Computed values

According to rev-vdW-DF2//r2SCAN+rVV10, the reaction Si-H* + Hf(MeCp)2Me(OMe) → Si-Hf(MeCp)2(OMe)* + CH4 (Hf(MeCp)2Me(OMe) = methoxo(methyl)bis(methylcyclopentadienyl)hafnium) on α-cristobalite SiO₂(101) (Si-H coverage 4.9 nm⁻²) (slab cell with a surface area of 1.63 nm²) (remark: not checked against measurements) has a reaction energy (from the separated reactants to the adsorbed products) of -0.95 eV, a reaction energy (from the separated reactants to the separated products) of -0.80 eV and a desorption energy of the gaseous product of 0.15 eV. According to transition-state theory on ωB97M-V//r2SCAN+rVV10, the reaction O-H* + Hf(NMe2)4 → O-Hf(NMe2)3* + HNMe2 (Hf(NMe2)4 = tetrakis(dimethylamido)hafnium) at a full inhibitor layer of hexanethiol (bound by HexSH + OH* → C6H13S* + H2O; 4.2 per nm²), less one molecule per cell, on amorphous HfO₂ with 6.7×10¹⁴ OH/cm² (supercell area 1.19 nm², p_gas = 10 Pa) (remark: not checked against measurements; from a constrained structure, not a true saddle; one patch of a glass that a learned potential made; the top may be a constrained point on the way into the layer; with estimated vibrations) has a log10 of the rate constant of the reaction from the adsorbed state in s⁻¹ (250 °C) of -5.1. At the transition-state theory on rev-vdW-DF2//r2SCAN+rVV10 level, MoO2Cl2 adsorbed on a full inhibitor layer of benzaldehyde (bound by benzaldehyde → benzaldehyde*; 2.2 per nm²) on clean TiN(100) surface (supercell area 1.78 nm², p_gas = 10 Pa) (remark: not checked against measurements; its electronic state is in doubt; with estimated vibrations) shows a log10 of the equilibrium fractional coverage by the intact molecule, ignoring reactions (400 °C) of -5.1. At the transition-state theory on rev-vdW-DF2//r2SCAN+rVV10 level, the reaction HfCl4 → HfCl3* + Cl* at a full inhibitor layer of CF3C2H4SH (bound by CF3C2H4SH → C3H4SF3* + ½ H2; 5.7 per nm²), less one molecule per cell, on clean Ru(0001) (supercell area 1.57 nm², p_gas = 10 Pa) (remark: not checked against measurements; from a constrained structure, not a true saddle; the inhibitors move aside, over an unknown barrier; the reference layer relaxed to a lower form; the top may be a constrained point on the way into the layer; with estimated vibrations) shows a log10 of the rate constant of the reaction from the adsorbed state in s⁻¹ (250 °C) of 1.3.